Calculated properties

When Os on Hf's site in monoclinic HfO2 (space group P21/c) (net spin 0 μB at charge -2 and 1 μB at charge -3) is calculated with HSE06 hybrid DFT (remark: a lower electronic state was found; one charge is never the lowest (negative U); from an extrapolated curve; such values missed their lab check), the relaxation energy (charge -3, from the geometry of charge -2) is 3.18 eV.